According to r2SCAN, AlLuMgO4 [Imma, No. 74] (uniaxial strain ε = -1% along [010]) has a cell length a of 5.970 Å, a length of lattice vector b of 6.211 Å, a c-axis length of 8.650 Å, a mass density of 6.010 g/cm^3, a mean nearest-neighbour (NN) spacing of 1.984 Å and a shortest Al nearest-neighbour distance of 1.919 Å.
According to PBEsol, In2Co [P4/mmm, No. 123] has a θD^el of 311.4 K.
At the PBEsol level, CsScS2 [R-3m] shows a θD^el of 315.3 K.
At the r2SCAN level, BeO [P42/mnm, No. 136] (uniaxial strain ε = +1% along [110]) shows a strain energy of 0.793 meV/atom and a uniaxial stress (+ tensile, − compressive) of 3.578 GPa.
At the mBEEF level, BaBTe3 [P1, No. 1] (remark: doubtful: it includes the strain energy of another functional's geometry) shows a formation energy per atom of -0.64 eV/atom.
At the PBE0 level, ordered Ge0.25Si0.75 [R3m, No. 160] (under biaxial strain of -1.6% in the (0001) plane) shows a computed min. direct gap of 2.780 eV.
At the r2SCAN+SOC level, NbW2TiC4 [Pmm2, No. 25] shows a density of states N(E) averaged over approximately EF ± 0.2 eV of 0.371 states/eV per atom.
According to PET-OMat-S (machine-learned potential), NiNbZrSi3 [Amm2, No. 38] has an average volume per atom of 15.7 Å³/atom.
According to BEEF-vdW, Zr2MoSe3Te3 [Cm, No. 8] (remark: not the ground state) has an average volume per atom of 29.0 Å³/atom.
According to r2SCAN, Al3RuTa2 [P63/mmc, No. 194] has an electrical resistivity at 300 K of 60.1 μΩ·cm.
According to r2SCAN, CsRb2InBr3Cl [Pm] (+1.6% biaxial strain in the (001) plane) has an average volume per atom of 41.4 Å³/atom.
According to PBEsol, ordered Cs1.5Rb1.5Au2I [C2/m, No. 12] has an average volume per atom of 46.2 Å³/atom.
According to LDA, ordered NbTe0.5Se1.5 [P3m1, No. 156] has a density of states N(E) averaged over approximately EF ± 0.2 eV of 0.869 states/eV per atom.
According to PBEsol+DMFT, MoV3Si2 [Fmm2, No. 42] has a computed VBM–CBM gap of 0.00 eV.
At the PET-OMAD-S (machine-learned potential) level, α-CdSO4 shows a lowest q = 0 optical phonon frequency ν_opt (minus sign if imaginary) of 63.92 cm-1.
According to HSE06, Al3Hg3Sb3SO2 [Cm, No. 8] (remark: doubtful) has a directionally averaged hole effective mass (harmonic mean) of 0.285 mₑ.